DFT results

1. Hf5ZrC2 in C2, on the lattice of Hf5ZrO2: PBEsol density of states within about 0.2 eV of the Fermi level 0.732 states/eV per atom